Calculated properties

We ran r2SCAN on Y2Au3Al5 (Ibam) and found that its modulus of rigidity (G) is 46 GPa and its elastic modulus is 121 GPa.
When La2FeC (Immm) is calculated with r2SCAN, the E_f is -0.2 eV atom⁻¹.